Computed values

| Crystal | Space group | Theory | Second-order elastic constant C11 [GPa] | Second-order elastic constant C12 [GPa] | Second-order elastic constant C13 [GPa] | Second-order elastic constant C33 [GPa] | Second-order elastic constant C44 [GPa] |
|---|---|---|---|---|---|---|---|
| Ta2Rh3 | I4/mmm | PET-OMat-S (machine-learned potential) | 248.4 | 279.9 | 153.5 | 301.3 | 63.63 |